DFT (r2SCAN) run on ScPb2BiO6 (Amm2) finished: crystallographic density D_x = 8.645 g/cm³, average nearest-neighbor distance = 2.128 Å, a-axis length = 8.297 Å, lattice constant b = 5.921 Å, lattice parameter c = 5.977 Å, average nearest-neighbor distance at the 6-coordinate Bi site = 2.099 Å
DFT (r2SCAN) run on Sn₂Pb₅Si (R3m) finished: crystallographic density D_x = 7.247 g/cm³, average nearest-neighbor distance = 2.828 Å, a-axis length = 4.703 Å, lattice parameter c = 46.71 Å, average nearest-neighbor distance at the 4-coordinate Pb site = 2.931 Å
DFT (PBE) run on FeCu2 (Fm-3m) finished: crystallographic density D_x = 6.932 g/cm³, average nearest-neighbor distance = 2.423 Å, a-axis length = 5.597 Å, average nearest-neighbor distance at the 8-coordinate Fe site = 2.423 Å
DFT (PBE) run on LaFe₂Si₂ (I4/mmm) finished: crystallographic density D_x = 6.246 g/cm³, average nearest-neighbor distance = 2.466 Å, a-axis length = 4.055 Å, lattice parameter c = 9.921 Å, average nearest-neighbor distance at the 4-coordinate Fe site = 2.282 Å [measured: a = 4.042, c = 10.14 Å (X-ray diffraction)]
DFT (PBE) run on Ba₂SnTiO₆ (Fm3̄m), biaxial ε_∥ = -2%, (001) plane finished: crystallographic density D_x = 6.645 g/cm³, average nearest-neighbor distance = 2.158 Å, smallest first-neighbour distance of oxygen = 1.955 Å, d_max from O to its first coordination shell = 2.129 Å, out-of-plane strain normal to (001) = 1.496 %
DFT (PBE) run on MoTiC2 (P63mc), at 6 GPa finished: crystallographic density D_x = 6.064 g/cm³, average nearest-neighbor distance = 2.041 Å, average nearest-neighbor distance at the 4-coordinate Ti site = 2.052 Å
PBE+D3(BJ) run on Zr2SeTe3 (P-3m1) finished: crystallographic density D_x = 6.367 g/cm³, average nearest-neighbor distance = 2.833 Å, a-axis length = 3.818 Å, lattice parameter c = 26.61 Å, average nearest-neighbor distance at the 6-coordinate Zr site = 2.853 Å
DFT (r2SCAN) run on CdMg₃O₄ (P4̄m2) finished: crystallographic density D_x = 4.024 g/cm³, a-axis length = 3.301 Å, average nearest-neighbor distance at the 4-coordinate Mg site = 1.979 Å
DFT (r2SCAN) run on MgZn (R-3m), at 5 GPa finished: crystallographic density D_x = 4.465 g/cm³, average nearest-neighbor distance = 2.786 Å, d_min(Zn–any atom) = 2.786 Å
DFT (r2SCAN) run on Mg₃Al₂S₆ (R3) finished: crystallographic density D_x = 2.102 g/cm³, average nearest-neighbor distance = 2.294 Å, a-axis length = 6.846 Å, lattice parameter c = 18.64 Å, average nearest-neighbor distance at the 4-coordinate Mg site = 2.436 Å
DFT (PBE) run on TaSb (P63/mmc) finished: crystallographic density D_x = 10.89 g/cm³, average nearest-neighbor distance = 2.860 Å, a-axis length = 4.227 Å, lattice parameter c = 5.965 Å, average nearest-neighbor distance at the 8-coordinate Ta site = 2.891 Å
PBE+D3(BJ) run on BiSbSe₃ (R3m) finished: crystallographic density D_x = 6.928 g/cm³, average nearest-neighbor distance = 2.865 Å, a-axis length = 4.085 Å, lattice parameter c = 28.24 Å, mean distance between the Se site and its first-shell neighbors = 2.929 Å
DFT (PBEsol) run on YSc₃Al₃N₇ (R3m) finished: crystallographic density D_x = 4.597 g/cm³, average nearest-neighbor distance = 2.159 Å, a-axis length = 3.091 Å, lattice parameter c = 52.75 Å, average nearest-neighbor distance at the 6-coordinate Al site = 2.113 Å
DFT (PBE) run on Na₃RbF₄ (Cmmm) finished: crystallographic density D_x = 3.037 g/cm³, average nearest-neighbor distance = 2.431 Å, a-axis length = 7.129 Å, lattice constant b = 10.05 Å, lattice parameter c = 3.516 Å, average nearest-neighbor distance at the 6-coordinate Na site = 2.460 Å
DFT (r2SCAN) run on Ta₂WSi₆ (C222) finished: crystallographic density D_x = 9.368 g/cm³, average nearest-neighbor distance = 2.547 Å, a-axis length = 4.711 Å, lattice constant b = 8.246 Å, lattice parameter c = 6.519 Å, average nearest-neighbor distance at the 10-coordinate W site = 2.668 Å
DFT (PBEsol) run on Y₄As₂S₃ (P6̄m2) finished: crystallographic density D_x = 4.523 g/cm³, average nearest-neighbor distance = 2.715 Å, a-axis length = 8.172 Å, lattice parameter c = 3.820 Å, average nearest-neighbor distance at the 4-coordinate S site = 2.644 Å